Formula & Space group & Theory & Theoretical band gap [eV] \\
\hline
lithium superoxide & Immm, No. 71 & DFT-HSE06 & 0.16 \\
C14H10O10 & P-1, No. 2 & DFT-HSE06 & 2.75 \\